First-principles data

At the r2SCAN+rVV10 level, the reaction Ru(dmbd)(CO)3 → Ru(dmbd)(CO)2* + CO* (Ru(dmbd)(CO)3 = tricarbonyl(2,3-dimethylbutadiene)ruthenium) at a full inhibitor layer of bis(dimethylamino)dimethylsilane (bound by SiMe2(NMe2)2 → SiC6H17N2* + ½ H2; 1.9 per nm²) on bare Ru(0001) surface (1.57 nm² of surface per supercell) (remark: the inhibitors move aside, over an unknown barrier) shows a min of the two reacting Ru-C distances at the TS of 2.67 Å, a longer reacting Ru-C distance at the transition state of 2.87 Å and a reacting ruthenium–ruthenium internuclear distance in the activated complex of 2.78 Å.